Formula & Theory & Remark & Barrier height ΦBn [eV] & Barrier height ΦBp [eV] \\
\hline
orthorhombic Hf3AlN(021)/rhombohedral InBO3(10-11) & r2SCAN+rVV10 with HSE06 band edges & this method failed a lab check: a barrier's change between two metals on one substrate & 0.805 & 3.96 \\
hexagonal Be(0001)/tetragonal SnO2(100) & r2SCAN+rVV10 with HSE06 band edges & this method failed a lab check: a barrier's change between two metals on one substrate & -0.535 & 3.39 \\